| Compound | Symmetry | System | Theory | Remark | Result |
|---|---|---|---|---|---|
| H-terminated Si(110) (apart from the reaction site) | - | band of the Si-Cl stretch of Cl bonded to Si (mixed with the motion of the slab's own bonds; one mode per cell) at the reacting site after the step SiH3Cl(g) → SiH3* + Cl* (at two bonded surface atoms (bare Si and bare Si)), cell area 1.3 nm² | r2SCAN+rVV10 | not checked against measurements; this method's intensities are noisy on Si and Ge, and weak ones by twofold or more; the product may have lower forms | infrared intensity I⊥ (per cell, field perpendicular to the surface plane) 5.3 km/mol |
| rutile-type TiO2–HfO2 superlattice with (100) interfaces | - | layers alternately 2 and 2 cation planes thick, stress-free, space group Pc, axes in the ideal rutile setting | r2SCAN+rVV10 | not checked against measurements; undoped rutile TiO2 comes out much too soft | average polar displacement of Ti along a 0.000 Å; average Ti polar off-centering along b 0.007 Å; mean Ti polar displacement ⟨uc⟩ 0.199 Å |
| amorphous ternary oxide containing indium and gallium in a mole ratio of 1 to 1 | - | Ga atom (bonded to 5 O at 1.82 to 2.22 Å), defect-free, melt-quenched sample 2 | r2SCAN with semicore states | such values missed their lab check; a learned potential made the glass; the sign means little, as η is near 1 | nuclear quadrupole coupling constant C_Q of ⁷¹Ga -24.3 MHz |
| splitting of an adsorbed C2H4 molecule into 2 CH2 adspecies on Ni(111) | - | - | harmonic transition-state theory on r2SCAN+rVV10//rev-vdW-DF2 | the same calculation in rev-vdW-DF2 missed its lab check on barriers | decadic logarithm of the forward rate coefficient in s⁻¹ at 200 °C 3.6; decadic logarithm of the forward rate coefficient in s⁻¹ at 300 °C 5.2; decadic logarithm of the forward rate coefficient in s⁻¹ at 400 °C 6.4; log₁₀(k_−1/s⁻¹), reverse step, per site with θ = 1 for each reacting adsorbate, T = 300 °C 8.3; log10 of the reaction probability per incident gas molecule at 300 °C -0.3 |
| SiO2 film on the Si(001) substrate in model 3 | - | added Cl atom (bonded to 1 Si at 2.07 Å; 0.4 Å into the amorphous SiO2 from the interface) at a Si dangling bond (backed by three Si, a centre of the Pb family) with added Cl (charge 0; 0.2 Å into the Si from the interface) in a stack | PBEsol ΔSCF on HSE06 geometries | atoms' shifts narrowly missed their lab check; one small model of the interface | Cl 2p3/2 BE (vs. Si VBM, calibrated to one measured peak) 198.77 eV |
| CH3CH2I(ads) → CH2CH2I(ads) + H(ads) on Mo(110) at a CH2CHCH2 precoverage of 2.7 nm⁻² | - | surface cell area 1.12 nm² | rev-vdW-DF2 | not checked against measurements | energy change of the surface reaction, each species adsorbed on its own 0.06 eV |
| amorphous ternary oxide containing gallium and zinc in a mole ratio of 1 to 2 | - | Zn atom (bonded to 4 O; 3.91 Å from the defect) at an O vacancy (charge 0; the missing O was bonded to 2 Ga and 1 Zn; nearest metals Ga at 1.6 Å, Ga at 1.6 Å, Zn at 2.9 Å, Zn at 3.4 Å and Zn at 3.4 Å) | HSE06 on r2SCAN geometries | such values missed their lab check; a learned potential made the glass; includes a lasting rearrangement of the glass | QCC C_Q for Zn-67 -21.5 MHz |
| c-boron nitride | - | Mg_i center, 1E20 defects/cc, defect charge +2, free-carrier scattering off | HSE06 (partly with r2SCAN force constants) + T-matrix and Boltzmann transport | the same calculation in r2SCAN missed its lab check on dopants that give free carriers; the defect's scattering is probably a little low; from a small supercell, whose images affect the defect strongly | mean phonon-defect scattering rate at 3 THz (force-constant perturbation only) 0.66 ns⁻¹; mean phonon-defect scattering rate at 4 THz (force-constant perturbation only) 2.2 ns⁻¹; mean phonon-defect scattering rate at 6 THz (force-constant perturbation only) 14 ns⁻¹; mean phonon-defect scattering rate at 8 THz (force-constant perturbation only) 58 ns⁻¹; mean phonon-defect scattering rate at 12 THz (force-constant perturbation only) 310 ns⁻¹; mean phonon-defect scattering rate at 16 THz (force-constant perturbation only) 180 ns⁻¹ |
| oxygen interstitial (O_i) in a-In-Ga-Zn-O with In:Ga:Zn = 3:2:1 | - | at a site where it rests at charge 0 as a peroxide ion, with O bonded to Ga at 1.97 Å, Ga at 2.02 Å, Zn at 2.15 Å, and O bonded to In at 2.18 Å, Zn at 2.24 Å, Fermi level at the conduction band minimum, against ½O2 | r2SCAN meta-GGA | a learned potential made the glass; not checked against measurements, and a related check on crystals missed; a single hole may be bound too weakly; one site in one model | energy of formation for charge state -1 0.46 eV |
| gas-phase reaction Nb(OiPr)5 → Nb(OH)(OiPr)4 + propene | - | - | ωB97M-V//PBE0-D3(BJ) | not checked against measurements | ΔH_rxn at 298 K 68.3 kJ mol⁻¹; free energy change ΔG for the reaction at 298 K, 1 bar 15 kJ mol⁻¹; free energy change ΔG for the reaction at 500 K, 1 bar -24 kJ mol⁻¹; free energy change ΔG for the reaction at 700 K, 1 bar -63 kJ mol⁻¹ |
| SiCl3 + NCO dissociation channel of the isolated SiCl3(NCO) molecule | - | - | ωB97M-V//ωB97X-D3(BJ) | not checked against measurements | D_0 5.11 eV |
| indium gallium zinc oxide | P2/m, no. 10 | nearest-neighbor O_i–Al_Ga pair, Ga and Zn ordered in rows, charge 0, Cs symmetry, local vibrational mode: the highest of 2, mainly a stretch of O-O | HSE06 at r2SCAN's lattice | its lab check passed, but had no case like this | harmonic vibrational wavenumber 1078 cm-1 |
| bare Cu(111) | - | tricarbonyl(trimethylenemethane)ruthenium adsorbed on a full inhibitor layer of methanesulfonic acid (bound by MeSO3H → CH3SO3* + ½ H2; 5.4 per nm²), less one molecule per cell,, 1.48 nm² cell | rev-vdW-DF2//r2SCAN+rVV10 | not checked against measurements; the reference layer relaxed to a lower form | energy of molecular adsorption, with negative values meaning bound -0.44 eV |
| wurtzite AlN with B on 16.7% of the cation sites, with the dopants filling whole columns along c | - | stress-free, Al40B8N48 cell | r2SCAN+rVV10 | - | mean Al charge state from Bader partitioning, positive for electron loss 2.50 e; mean B charge state from Bader partitioning, positive for electron loss 2.21 e; mean N charge state from Bader partitioning, positive for electron loss -2.45 e |
| gas-phase dissociative electron attachment e⁻ + SiCl(NMe2)3 → SiCl(NMe2)2 + NMe2⁻ | - | - | ωB97M-V//ωB97X-D3(BJ) | not checked against measurements | thermodynamic threshold (T = 0 K) 3.82 eV |
| quartz (silicon(IV) oxide) | P3221, no. 154 | nearest-neighbor V_O–V_O pair, charge +1, spin 1/2, about C1 symmetry, nucleus: Si with 3 O at 1.62 to 1.64 Å and 1 Si at 2.41 Å, 2.41 Å from the atom with the most spin | HSE06 hybrid DFT | this charge is never the stable one; the isotropic part lacks core polarization | ²⁹Si isotropic hf coupling (Axx + Ayy + Azz)/3 -286 MHz; anisotropic ²⁹Si hyperfine constant b (A∥ = a + 2b) -13.7 MHz |
| the reaction SiH2N(C(CH3)(NCH(CH3)2))(CH(CH3)2)* → SiHN(C(CH3)(NCH(CH3)2))(CH(CH3)2)* + H* on Si-terminated NiSi2(111) | - | - | harmonic transition-state theory on RPBE//rev-vdW-DF2 | - | decadic logarithm of the forward rate coefficient in s⁻¹ at 200 °C 7.9; decadic logarithm of the forward rate coefficient in s⁻¹ at 300 °C 8.8; decadic logarithm of the forward rate coefficient in s⁻¹ at 400 °C 9.5; log₁₀(k_−1/s⁻¹), reverse step, per site with θ = 1 for each reacting adsorbate, T = 300 °C 7.6 |
| Ge(100)-2×1 with both atoms of every dimer capped by a single H | - | reaction Ge-H* + AlMe3 → Ge-AlMe2* + CH4 (ligand exchange on a hydrogen-ended surface), 1.28 nm² surface cell | ωB97M-V//r2SCAN+rVV10 with a CCSD(T) cluster correction | not checked against measurements | energy barrier measured from the adsorbed state 1.08 eV; transition-state energy relative to the separated reactants 0.46 eV; activation energy of the reverse reaction starting from the adsorbed products 1.66 eV; overall activation energy, largest rise from any state to a later one, with desorption included 1.08 eV |
| aluminium antimonide | - | Co_Al center, dopant-favourable growth limit, (Δμ_Co, Δμ_Al) = (-0.6, -0.47) eV with respect to the elements | r2SCAN+rVV10 with HSE06 band edges | not checked against measurements | ΔEf(q = 0) with the Fermi energy at the VBM 2.29 eV; ΔEf(q = -1) with the Fermi energy at the VBM 2.51 eV; ΔEf(q = -2) with the Fermi energy at the VBM 4.17 eV; formation energy with the Fermi level at midgap 1.63 eV |
| hydrogen interstitial (H_i) in a-In-Ga-Zn-O with In:Ga:Zn = 1:1:2 | - | defect charge +1, hydroxyl bridging Zn and In via its O, with bonds of 1.96 and 2.13 Å respectively, H to next O 1.78 Å | r2SCAN meta-GGA | a learned potential made the glass; this method's wavenumbers just missed their lab check | O-H stretching frequency in the harmonic approximation 3427 cm-1; interatomic distance of the O–H bond 0.979 Å; net charge on H by Bader partitioning 0.60 e |
| SiN(C(CH3)(NCH3))(CH3) adsorbed on Ni/Si-terminated NiSi(111) | - | - | rev-vdW-DF2 | - | net QTAIM charge on the adsorbate -0.31 e; adsorption-induced work function shift Δφ for a surface area of 1.16 nm² per adsorbate -1.59 eV; highest harmonic wavenumber of the adsorbate 3072 cm-1 |
| bare Ru(0001) surface | - | reacted EtI (split into C2H5 (on Ru) and I (on Ru)), coverage 0.99 × 10¹⁴ cm⁻² | r2SCAN on r2SCAN+rVV10 geometries | other products may be lower | surface work function in the presence of the adsorbate 4.27 eV |
| MgIn | P4/mmm | r2SCAN structure | HSE06 hybrid DFT | - | (ρ₀λ)_a, constant mean free path 7.61 ×10⁻¹⁶ Ω m²; c-axis ρ₀λ figure of merit in the constant-mean-free-path approximation 8.65 ×10⁻¹⁶ Ω m²; ρλ product (constant mean free path, from the direction-averaged conductivity) 7.93 ×10⁻¹⁶ Ω m² |
| molybdenum monophosphide | P-6m2, no. 187 | freestanding 2.39-nm-thick (0001)-oriented thin film, 15 atomic layers thick, Mo-terminated top and bottom, current in the [11-20] direction at 300 K | PBEsol + non-self-consistent spin-orbit coupling on rescaled r2SCAN geometries | not checked against measurements | width-normalized ballistic conductance 19.2 G₀/nm; G_ballistic/A 0.630 ×10¹⁵ S/m²; conductance per unit cross section relative to bulk in the ballistic limit 1.00; conductivity relative to bulk at the same constant relaxation time 0.667 |
| amorphous 4:2:3 indium-gallium-zinc oxide | - | Zn atom (bonded to 4 O; 3.67 Å from the defect) at an O vacancy (charge 0; the missing O was bonded to 3 In and 1 Zn; nearest metals In at 1.9 Å, In at 2.2 Å, Zn at 2.3 Å, In at 2.3 Å and Zn at 3.2 Å) | HSE06 on r2SCAN geometries | such values missed their lab check; a learned potential made the glass; it may ionize in a larger cell | QCC C_Q for Zn-67 16.1 MHz |
| amorphous HfO2 with a surface OH density of 6.7 nm⁻² | - | surface O atom (bonded to 2 H and Hf; donating an H bond to Cl, donating an H bond to O; 0.1 Å below the adsorbate-free surface's top heavy atom) beside intact adsorbed ZrCl4, coverage 0.84 × 10¹⁴ cm⁻² | r2SCAN ΔSCF on r2SCAN+rVV10 geometries | its lab check passed, but had no case like this; one small patch, and a learned potential made the glass; a bond of the surface opens | oxygen 1s ionisation energy referred to the adsorbate-free surface's vacuum level after calibration against a single measured line 538.20 eV; O 1s chemical shift referenced to the substrate's own O 1s line 3.85 eV; O 1s BE shift from the substrate line (initial-state part only) 2.02 eV; relaxation contribution to the O 1s chemical shift with respect to the substrate peak 1.83 eV |
| gas-phase reaction Rh(acac) + CH3OH → RhH(CH3O)(acac) | - | acac: acetylacetonate | PBE0-D3(BJ)//ωB97X-D3(BJ) | the same calculation in ωB97M-V missed its lab check on activation energies; a ground state's spin is unsure | ΔH‡(298 K) relative to separated reactants on the triplet surface 37.1 kJ mol⁻¹ |
| perovskite compound SrSnO3 | - | (111) film at 0% biaxial strain, space group Pnma, pseudocubic axes a ≤ b ≤ c, single domain at 0 K and fixed strain | DFT-LDA | not checked against measurements | relative permittivity normal to the film between −1 and +1 MV/cm 16.6; induced OOP polarization at a bias field of 1 MV/cm 1.38 μC/cm2; out-of-plane Wst at 1 MV/cm 0.69 J/cm³ |
| gas-phase ion-pair formation e⁻ + BCl(OEt) → BCl⁻ + OEt⁺ (rearranged) + e⁻ | - | - | B2GP-PLYP-D3(BJ)//ωB97X-D3(BJ) | not checked against measurements | thermodynamic threshold (T = 0 K) 10.61 eV |
| amorphous GeS2 network | - | one H2 molecule, transition state at a single cell's bottleneck: centre to nearest atom of the empty glass 2.71 Å, shortest guest–glass separation H···S 2.71 Å | r2SCAN+rVV10 | a learned potential made the glass | highest harmonic eigenfrequency of the guest with the glass immobilised 4340 cm-1; 2nd highest harmonic normal-mode frequency of the gas species with the glass network fixed 470 cm-1; guest harm. vib. freq. (3rd highest, glass fixed) 360 cm-1; 4th highest harmonic normal-mode frequency of the gas species with the glass network fixed 340 cm-1; 5th highest harmonic normal-mode frequency of the gas species with the glass network fixed 310 cm-1 |
| aluminium nitride | - | As_Al center, +2 charge state, 1 × 10²⁰ defects per cm³, excluding scattering by free carriers, isotropic average | HSE06 (partly with r2SCAN force constants) + T-matrix and Boltzmann transport | the same calculation in r2SCAN missed its lab check on dopants that give free carriers | lattice thermal conductivity κL at 300 K in the mass-only approximation for defect scattering 182 W m-1 K-1 |
| gaseous MoCl2(OiPr)3 | - | - | PBE0-D3(BJ) | - | permanent electric dipole moment 2.92 D; highest occupied molecular orbital (HOMO) energy -6.23 eV; calculated HOMO–LUMO gap 3.15 eV; ZPVE 781.8 kJ mol⁻¹; standard-state entropy at 298 K 648 J/(mol K); calculated harmonic wavenumber of the strongest IR absorption band 1013 cm-1 |